Calculated properties

OFR2 gives trigonal InAgTe2 [P3m1, trigonal] an average DOS within approximately ±0.2 eV of the Fermi level of 0.150 states/eV per atom.
mBEEF predicts that orthorhombic CoIrRuW [Pmmm, orthorhombic] has an average DOS within approximately ±0.2 eV of the Fermi level of 0.405 states/eV per atom and an avg. Fermi velocity v_F of 5.436 10⁵ m/s.